## bare monoclinic HfO2(-111), one impact of a neutral 35 eV Ar atom, incident along the normal, aimed at a point 0.1 Å from the highest Hf atom, on a line that passes 1.69 Å from O at the top and 0.10 Å from Hf 0.9 Å below the top, slab at 0 K
r²SCAN molecular dynamics results
remark: one trajectory, not a mean
peak depth of the impinging Ar relative to the slab's highest atom (negative on the vacuum side): -0.50 Å
distance of closest approach between the projectile and any Hf atom: 1.48 Å
distance of closest approach between the projectile and any O atom: 1.97 Å
peak recoil kinetic energy of any single O atom in the slab: 2.76 eV
peak recoil kinetic energy of any single Hf atom in the slab: 16.43 eV